crystal & space group & system & theory & remark & result \\
\hline
wurtzite ZnO & P63mc & Ir on Zn's site & r2SCAN with HSE06 band edges & such peaks were too low in GaN & PL peak position for radiative hole capture by the +1 charge state 0.68 eV \\
reaction AlH3(N(CH3)3)* → AlH3* + N(CH3)3* on Al-terminated Al3Ti(110) precovered with 15.0 F per nm² & - & 1.4 nm² surface supercell & rev-vdW-DF2 & this method missed its lab check on clean surfaces' barriers; the surface itself rearranges; the layer rearranges into a lower form than its reference; an adsorbed state may be short-lived; it may split as it lands; counts from the reactant's rearranged layer; may include a further rebuilding of the surface & transition-state energy relative to the adsorbed reactant 1.41 eV \\
the reaction CO* → C* + O* on Mo(110) precovered with 6.2 Br per nm² & - & 1.12 nm² cell & rev-vdW-DF2 & this method missed its lab check on clean surfaces' barriers; the barrier may be too high, as the path starts above the reactants' lowest state; any barrier to entering the layer is left out & transition-state energy referenced to the vapor-phase reactant -0.85 eV \\
orthorhombic (Pca2_1) Hf$_{0.5}$Zr$_{0.5}$O$_{2}$(001) ferroelectric capacitor with Mo(110) electrodes at zero bias & - & 8 cation planes thick, ordered alloy, bcc Mo strained to fit the film, abrupt single-domain model, polarization counted from cubic fluorite, with V in place of all the outermost cations and 1/2 O added for each outermost cation at its top interface & r2SCAN+rVV10 & not checked against measurements; sensitive to spin; such voltages were far off in lab checks, mostly with the wrong sign & internal bias voltage at zero displacement field (top minus bottom electron barrier height) 0.69 V \\
initially bare TiN(100), then modified (added H: 5.6 per nm²) & - & recoil ejection of NH2 from the surface, kick along the outward normal to the group NH2 as a whole, which has 2 N-Ti bonds to the surface and whose N lies 0.71 Å below the highest atom, 0.71 nm² cell at 0 K, one trajectory after a recoil of 4.055 eV & r2SCAN molecular dynamics & - & out-of-plane translational kinetic energy of the NH$_{2}$ group at time 8 fs 3.15 eV; out-of-plane translational kinetic energy of the NH$_{2}$ group at time 16.95 fs 1.87 eV; out-of-plane translational kinetic energy of the NH$_{2}$ group at time 30.45 fs 0.82 eV; out-of-plane translational kinetic energy of the NH$_{2}$ group at time 48.45 fs 0.46 eV; out-of-plane translational kinetic energy of the NH$_{2}$ group at time 70.95 fs 0.31 eV \\
copper (Cu) & Fm$\bar{3}$m & ordered alloy with zinc at a site fraction x = 1/16 on the copper sublattice, neutral Cu$_{15}$Zn cell of space group Im-3m, uniaxial tension along [110], other stress components relaxed & r²SCAN & - & E$_{strain}$ at tensile strain ε = 8.8% 22.9 meV per atom; E$_{strain}$ at tensile strain ε = 10% 26.8 meV per atom \\
gaseous BH2Br & - & name: bromoborane & binary-encounter-Bethe (BEB) theory on G0W0 levels//ωB97X-D3(BJ) & not checked against measurements & peak position of the electron-impact ionization cross section 63 eV \\
A-lanthanum oxide & - & defect pair of a substitutional Si impurity at the La site and a substitutional N impurity at the O site ($\mathrm{Si_{La}}$–$\mathrm{N_{O}}$), charge -1, spin 1/2, on the O site with 4 La at a mean 2.39 Å, about C1 symmetry, nucleus: La with 7 O at 2.33 to 2.85 Å, 3.76 Å from the atom with the most spin & HSE & this charge is never the stable one; the cell is far too small for this state; the isotropic part lacks core polarization & ¹³⁹La isotropic hyperfine coupling constant 58.4 MHz; anisotropic HF constant b of ¹³⁹La (defined by A∥ = a + 2b) 5.42 MHz \\